First-principles data

formula; space group; case; functional; remark; result; observed
barium platinate; Cmcm; lattice parameters set to SrPtO3 values; MVS; -; theoretical E_g^dir 1.538 eV; -
MoPd3; R-3m; under +2.25% shear between [1-100] and [11-20]; LDA; -; "density of states within about 0.2 eV of the Fermi energy 0.981 states/eV per atom; average Fermi velocity 4.061 10⁵ m/s; strain energy E_s 1.490 meV per atom; τ 1.230 GPa"; -
LaZrAg2Sb2; P-3m1; -; SevenNet-0 (machine-learned potential); -; ΔH_f -0.58 eV/atom; -
TaTi3Si2Ge2; Pmmm; -; PBEsol; -; elastic Debye temperature θ_D 377.4 K; -
LiNbO3-type magnesium metasilicate; -; -; r2SCAN; -; "lowest optical-branch frequency at the BZ center (negative for an imaginary mode) 282.7 cm-1; Tr(κ_L)/3 at 300 K 20.30 W m-1 K-1; 300 K lattice thermal conductivity (LTC) transverse to the c axis 20.46 W m-1 K-1; lattice contribution to the c-axis thermal conductivity at 300 K 19.98 W m-1 K-1; average lattice thermal conductivity of the isotopically pure crystal at 300 K 20.62 W m-1 K-1"; MgSiO3 (enstatite, Pbca): thermal conductivity = 4.5 W/(m K) (298 K, average of literature measurements, mostly 20-35 C), thermal conductivity = 4.34 W/(m K) (293 K), thermal conductivity = 4.47 W/(m K) (293 K)
TiVNi2Si4; P4/mmm; -; PBEsol+DMFT; -; "maximum long-time d-shell magnetic moment in the paramagnetic phase 0.577 μB; max. instantaneous d moment 1.894 μB; quasiparticle mass renormalisation 1.477"; -
BeZnTeS; Cm; -; B1WC; -; theoretical band-gap energy 2.62 eV; -
SrCd3S4; P4/mmm; -; PET-OMAD-S (machine-learned potential); -; "stiffness matrix element C44 25.77 GPa; Hill-averaged Poisson ratio 0.286; longitudinal wave speed c_L in a polycrystal 4.489 km s⁻¹; v_t (polycrystal) 2.457 km s⁻¹; elastic Debye temperature θ_D 293.2 K"; -
MoIr2CuAl4; P4mm; -; r2SCAN+D3(BJ); -; theoretical band-gap energy 0.00 eV; -
ordered Cd0.75Hg0.25Te; P3m1; -; r2SCAN; -; "crystal density 6.155 g/cm^3; mean distance to the closest neighbouring atom 2.840 Å; lattice parameter a 4.635 Å; c lattice constant 15.20 Å; average of the 4 shortest interatomic distances from the Te site 2.842 Å"; -
Zr2TaNbGe2; Immm; -; PBEsol; -; density of states within about 0.4 eV of the Fermi energy 0.509 states/eV per atom; -
Fr2RhF5; P4/mmm; -; r2SCAN; -; largest local magnetic moment (spin contribution) 0.000 μB; -
Mo2SnS2Se4; P3m1; -; HSE06; -; theoretical band-gap energy 0.39 eV; -
Nb2Zn; I4/mcm; -; BEEF-vdW; without LO-TO splitting; ω_max(Γ) 281 cm-1; -
TaAg2In; P2/m; -; HSE06; without LO-TO splitting; ω_max(Γ) 175 cm-1; -
RbHgInF6; P312; -; SevenNet-0 (machine-learned potential); without LO-TO splitting; ω_max(Γ) 428 cm-1; -
CsIn2ClBr2; I4/mmm; -; r2SCAN; -; mean atomic volume 38.8 Å^3/atom; -
SnPbSeTe; P63mc; -; HSE06; doubtful: it includes the strain energy of another functional's geometry; ΔH_f -0.28 eV/atom; -
AlZr3Ti2; P4/mmm; -; PBEsol; -; mean atomic volume 19.3 Å^3/atom; -
ordered Rb2Se0.5Te0.5; R-3m; (11-20)-plane biaxial strain: -3.6%; HSE06; -; "theoretical E_g^dir 2.720 eV; strain energy E_s 9.141 meV per atom; average in-plane stress (tensile positive) -0.879 GPa"; -
lanthanum orthoantimonate; C2/c; -; r2SCAN+D4; -; ΔH_f -2.59 eV/atom; -
ordered YScSe1.5S0.5; Pm; -; PBEsol; without LO-TO splitting; ω_max(Γ) 335 cm-1; -
tetraarsenic triselenide; R-3m; under an applied pressure of 4.5 GPa; rVV10; -; mean atomic volume 22.1 Å^3/atom; -
GeTe2; I4/mmm; on the lattice of SnTe2; r2SCAN+rVV10; -; lowest optical-branch frequency at the BZ center (negative for an imaginary mode) -105.7 cm-1; -
Al2SnSe; I-42d; (110)-plane biaxial strain: +2%; r2SCAN; without LO-TO splitting; ω_max(Γ) 340 cm-1; -
NaAlPb2O6; R3; -; PBEsol; -; mean atomic volume 12.3 Å^3/atom; -
LaYCo; Immm; +1.6% uniaxial strain along [100]; PET-OMat-S (machine-learned potential); without LO-TO splitting; ω_max(Γ) 174 cm-1; -
Li4HfS4; I-42m; -; HSE06; -; "crystal density 2.820 g/cm^3; mean distance to the closest neighbouring atom 2.429 Å; lattice parameter a 5.991 Å; c lattice constant 10.97 Å; average of the 4 shortest interatomic distances from the Hf site 2.360 Å"; -
Sr2Zn2In2Cd3Ga; C2; -; r2SCAN; -; ΔH_f -0.34 eV/atom; -
TaNbC; P-1; -; HSE06; -; density of states within about 0.4 eV of the Fermi energy 0.227 states/eV per atom; -
W2MoS6; Cm; (001)-plane biaxial strain: +2.4%; HSE06+D3(BJ); -; theoretical band-gap energy 1.43 eV; -
Ti2ZnN; R-3m; -; r2SCAN; -; "lattice parameter a 2.995 Å; c lattice constant 19.95 Å; crystal density 5.627 g/cm^3; mean distance to the closest neighbouring atom 2.250 Å"; -